crystal  space group  method  electronic density of states near the Fermi level (within about 0.2 eV) [states/eV per atom]
CuBaP  P6₃/mmc  PBEsol  0.195